DFT results

ZrS2, two-dimensional structure, both in-plane lattice constants changed by +2%
functional: PBEsol
remark: without LO-TO splitting
highest-frequency Γ mode without LO–TO splitting: 327 cm⁻¹

Ba2Sc4ZrTiO12 (Pm)
functional: PBEsol
V/N: 12.5 A^3/atom

Ca6MnN5 (P63/mcm), no spin
functional: r2SCAN
remark: doubtful: it includes the strain energy of another functional's geometry
energy relative to the FM-initialized state: 1293 meV per Mn atom

Co2AgCu2 (R-3m)
functional: PBEsol
average DOS within approximately ±0.2 eV of the Fermi level: 0.556 states/eV per atom
spin polarization ratio near the Fermi energy: -45.45 %
maximum site-projected spin moment: 1.614 μB

NbAs (I41md), -1.2% biaxial strain in the (001) plane
functional: PBEsol
out-of-plane strain ε⊥ for the (001) orientation: 1.441 %

1T-SnSe2, (0001)-plane biaxial strain: +3%
functional: PBE+D3(BJ)
remark: without LO-TO splitting
highest-frequency Γ mode without LO–TO splitting: 224 cm⁻¹

Li6CdZn (R-3m), (0001)-plane biaxial strain: -1.2%
functional: PBEsol
average DOS within approximately ±0.2 eV of the Fermi level: 0.441 states/eV per atom
E(ε) − E(0): 1.127 meV atom⁻¹
avg. in-plane stress (+ = tension): -0.630 GPa

Cd3BiNAs2 (P-6m2), at 6 GPa
functional: PBE
V/N: 25.1 A^3/atom